Simulation summary

Formula & Space group & Case & Theory & Computed E$_{gap}$ [eV] \\
\hline
Ag1 As2 Ba2 Li1 & #187 & - & revM06 & 2.38 \\
Ce1 Pd1 Sb1 & #194 & - & HSE & 0.00 \\
Hg3 S2 Se1 & #15 & at the lattice parameters of Pb$_3$S$_2$Se & GGA-PBEsol & 0.25 \\
Ir1 Ta2 & #139 & - & r²SCAN+D3(BJ)+SOC & 0.00 \\